| crystal | symmetry | case | theory | remark | minimum Fe–F interatomic distance in charge state +2 [Å] | minimum Fe–F interatomic distance in charge state +1 [Å] | minimum Fe–F interatomic distance in charge state -1 [Å] |
|---|---|---|---|---|---|---|---|
| α-AlF3 | R-3c, #167 | Fe_i center | DFT (r2SCAN) | this charge state isn't settled | 2.02 | 2.12 | 2.01 |